Compound  Symmetry  System  Method  Remark  ΔBE(Ga 2p) vs. defect-free bulk [eV]
ZnGaInO4  #10  Ag_Ga defect, Ga and Zn ordered in rows, charge -2, atom: Ga with 5 O at 1.87 to 1.99 Å, 3.2 Å from the defect  HSE06 ΔSCF on r²SCAN geometries  such values missed their lab check, which had only other elements  -1.11